First-principles data

Within HSE, an O vacancy near the interface of orthorhombic HfO2(100) on amorphous Al2O3 (4.6 Å into the orthorhombic HfO2 from interface 2, at a site bonded to 3 Hf) (remark: one site in one model; a metastable level; this method missed its lab check) is found to have a vertical level for charge 0 → -1 above the VBM of orthorhombic HfO$_2$ of 6.18 eV, a reorganisation energy released in charge state -1 after vertical charge transition from 0 of 0.71 eV, a vertical level for charge -1 → 0 above the VBM of orthorhombic HfO$_2$ of 4.53 eV, a reorganisation energy released in charge state 0 after vertical charge transition from -1 of 0.94 eV and a configuration coordinate displacement ΔQ for the 0/-1 transition of 3.3 amu^½ Å.
an interface-adjacent O vacancy for o-HfO$_2$(100) on a-SiO$_2$ (0.3 Å into orthorhombic HfO$_2$ from interface 2, site bonded to 2 Hf + 1 Si) was studied in HSE (remark: one site in one model; this method missed its lab check), where its vertical level for charge 0 → -1 above the VBM of orthorhombic HfO$_2$ equals 6.06 eV, its reorganisation energy released in charge state -1 after vertical charge transition from 0 equals 0.86 eV, its vertical level for charge -1 → 0 above the VBM of orthorhombic HfO$_2$ equals 4.06 eV, its reorganisation energy released in charge state 0 after vertical charge transition from -1 equals 1.14 eV and its configuration coordinate displacement ΔQ for the 0/-1 transition equals 3.4 amu^½ Å.